Within PBEsol, Pt3ZnSb2 (space group Cmcm) is found to have a DOS within ~0.4 eV of EF of 0.396 states/eV per atom.